Simulation summary

Task: estimate the r2SCAN+U result for Sr3CrO5 in P63mc.
Answer: formation energy -2.83 eV per atom